DFT results

- 3C-SiC, Sn-for-C substitution, net charge: +3, number of unpaired electrons: 3: HSE06 hybrid DFT (remark: its small supercell probably lowers the symmetry; from a small supercell, whose images affect the defect strongly) separation between the tin atom and each of its 4 nearest silicon atoms 2.37 angstrom, Sn–Si stretching force constant for the 4 nearest Si neighbors 13.2 eV/Å²